DFT results

| compound | symmetry | method | remark | ΔH_mix relative to Ta₃Mo₂C₅ (Immm) and Ta₃W₂C₅ (Immm) [meV per atom] |
|---|---|---|---|---|
| orthorhombic Ta₃MoWC₅ | Imm2, orthorhombic | PW91 | doubtful: it includes the strain energy of another functional's geometry | -1.303 |